B-niobium pentoxide (space group C2/c)
functional: r²SCAN
calculated band gap: 3.05 eV
measured: Nb2O5 (phase not stated): band gap = 3.4 eV (approximate)

AgO3Pa (space group Pnma)
functional: r²SCAN
mean surface energy of the equilibrium shape: 1.01 J/m²
share of the equilibrium shape on its main form of face: 47 %
flatness of the equilibrium shape: 1.07
elongation of the equilibrium shape: 1
sphericity of the equilibrium shape: 0.94
formation energy of a 5 nm particle: -2.598 eV per atom

Sr2PdHO2 (space group Immm)
functional: r²SCAN+rVV10
energy of formation: -1.96 eV/atom

Rb3CrSe4 (space group Pnma)
functional: r²SCAN+rVV10
net moment: 0.12 μB/atom